DFT results

sX-LDA predicts that ordered SrAuP₀.₅As₀.₅(112̄0) [P6̄m2] (6.6 Å film) has a conduction band minimum below the vacuum level of 4.12 eV.

HSE06 hybrid DFT gives ScTi4In5 [P4/mmm] (remark: doubtful) a N(E) within ~0.2 eV of EF of 0.308 states/eV per atom, a spin polarization near the Fermi level of 27.88 % and a largest local spin magnetic moment μ_spin of 1.258 μ_B.